Simulation summary

With r2SCAN+U, we obtain for InUCl4 (C2/c) an electron density-of-states effective mass of 4.0 m_e, a conduction band effective density of states Nc at room temperature of 2e+20 cm^-3, a gap to the next-higher conduction band in the same spin channel of 0.00 eV, a ΔE from CBM to opposite-spin CBM of 0.21 eV, a hole effective mass of 12 m_e and a hole density-of-states effective mass of 5.4 m_e.
Calculations on ZnInVF6 (C2) with r2SCAN+U yield an electron density-of-states effective mass of 10 m_e, a conduction band effective density of states Nc at room temperature of 8.1e+20 cm^-3, a gap to the next-higher conduction band in the same spin channel of 1.66 eV, a ΔE from CBM to opposite-spin CBM of 1.30 eV, a hole effective mass of 5.2 m_e and a hole density-of-states effective mass of 4.4 m_e.
With r2SCAN, we obtain for InTa7O19 (P-6c2) an electron density-of-states effective mass of 2.3 m_e, a conduction band effective density of states Nc at room temperature of 8.8e+19 cm^-3, a gap to the next-higher conduction band of 0.00 eV, a hole effective mass of 2.7 m_e, a hole density-of-states effective mass of 3.5 m_e and an effective density of states in the valence band at room temperature of 1.7e+20 cm^-3.
With r2SCAN, we obtain for Ag2O (Ibam) an electron density-of-states effective mass of 0.97 m_e, a conduction band effective density of states Nc at room temperature of 2.4e+19 cm^-3, a gap to the next-higher conduction band of 2.00 eV, a hole effective mass of 0.96 m_e, a hole density-of-states effective mass of 1.1 m_e and an effective density of states in the valence band at room temperature of 3e+19 cm^-3.
With r2SCAN+rVV10, we obtain for LiTl2AgSe2 (Ibam) an electron density-of-states effective mass of 0.44 m_e, a conduction band effective density of states Nc at room temperature of 7.4e+18 cm^-3, a gap to the next-higher conduction band of 1.08 eV, a hole effective mass of 0.67 m_e, a hole density-of-states effective mass of 2.3 m_e and an effective density of states in the valence band at room temperature of 8.7e+19 cm^-3.
Calculations on Sr3Cr(BO3)3 (R-3) with r2SCAN+U yield an electron density-of-states effective mass of 8.6 m_e, a conduction band effective density of states Nc at room temperature of 6.4e+20 cm^-3, a gap to the next-higher conduction band in the same spin channel of 0.00 eV, a ΔE from CBM to opposite-spin CBM of 0.90 eV, a hole effective mass of 10 m_e and a hole density-of-states effective mass of 12 m_e.
With r2SCAN+rVV10, we obtain for La2AuGaSe5 (Cmc21) an electron density-of-states effective mass of 0.23 m_e, a conduction band effective density of states Nc at room temperature of 2.8e+18 cm^-3, a gap to the next-higher conduction band of 0.71 eV, a hole effective mass of 0.98 m_e, a hole density-of-states effective mass of 1.1 m_e and an effective density of states in the valence band at room temperature of 2.8e+19 cm^-3.
Calculations on BaLuIO6 (P312) with r2SCAN yield an electron density-of-states effective mass of 0.60 m_e, a conduction band effective density of states Nc at room temperature of 1.2e+19 cm^-3, a gap to the next-higher conduction band of 3.96 eV, a hole effective mass of 9.1 m_e, a hole density-of-states effective mass of 16 m_e and an effective density of states in the valence band at room temperature of 1.7e+21 cm^-3.
Calculations on nowackiite (Cu6Zn3As4S12) with r2SCAN yield an electron density-of-states effective mass of 1.2 m_e, a conduction band effective density of states Nc at room temperature of 3.3e+19 cm^-3, a gap to the next-higher conduction band of 0.34 eV, a hole effective mass of 0.77 m_e, a hole density-of-states effective mass of 1.6 m_e and an effective density of states in the valence band at room temperature of 5e+19 cm^-3.
With r2SCAN+U, we obtain for manganese antimonate (MnSb2O6) (P-31m) an electron density-of-states effective mass of 0.33 m_e, a conduction band effective density of states Nc at room temperature of 4.7e+18 cm^-3, a gap to the next-higher conduction band in the same spin channel of 1.44 eV, a hole effective mass of 15 m_e, a hole density-of-states effective mass of 19 m_e and an effective density of states in the valence band at room temperature of 2.1e+21 cm^-3.
With r2SCAN, we obtain for K2BC3N3 (Fdd2) an electron density-of-states effective mass of 6.9 m_e, a conduction band effective density of states Nc at room temperature of 4.5e+20 cm^-3, a gap to the next-higher conduction band of 0.01 eV, a hole effective mass of 5.1 m_e, a hole density-of-states effective mass of 6.5 m_e and an effective density of states in the valence band at room temperature of 4.2e+20 cm^-3.
With r2SCAN+rVV10, we obtain for ZnCN3H6I3 (P1) an electron density-of-states effective mass of 0.39 m_e, a conduction band effective density of states Nc at room temperature of 6.1e+18 cm^-3, a gap to the next-higher conduction band of 1.54 eV, a hole effective mass of 1.2 m_e, a hole density-of-states effective mass of 4.1 m_e and an effective density of states in the valence band at room temperature of 2.1e+20 cm^-3.
Calculations on NaLiMnCl4 (Imma) with r2SCAN+U yield an electron density-of-states effective mass of 4.8 m_e, a conduction band effective density of states Nc at room temperature of 2.6e+20 cm^-3, a gap to the next-higher conduction band in the same spin channel of 0.28 eV, a hole effective mass of 18 m_e, a hole density-of-states effective mass of 16 m_e and an effective density of states in the valence band at room temperature of 1.6e+21 cm^-3.
Calculations on C10H8N2O2S2Sn (P-1) with r2SCAN+rVV10 yield an electron density-of-states effective mass of 2.9 m_e, a conduction band effective density of states Nc at room temperature of 1.3e+20 cm^-3, a gap to the next-higher conduction band of 0.07 eV, a hole effective mass of 4.8 m_e, a hole density-of-states effective mass of 6.5 m_e and an effective density of states in the valence band at room temperature of 4.2e+20 cm^-3.
Calculations on Ba2NAt (R-3m) with r2SCAN+rVV10 yield an electron density-of-states effective mass of 1.4 m_e, a conduction band effective density of states Nc at room temperature of 4.2e+19 cm^-3, a gap to the next-higher conduction band of 1.61 eV, a hole effective mass of 1.9 m_e, a hole density-of-states effective mass of 4.7 m_e and an effective density of states in the valence band at room temperature of 2.6e+20 cm^-3.
With r2SCAN+rVV10, we obtain for C28H26Cl6N4Pt (P-1) an electron density-of-states effective mass of 13 m_e, a conduction band effective density of states Nc at room temperature of 1.2e+21 cm^-3, a gap to the next-higher conduction band of 0.07 eV, a hole effective mass of 9.9 m_e, a hole density-of-states effective mass of 7.3 m_e and an effective density of states in the valence band at room temperature of 5e+20 cm^-3.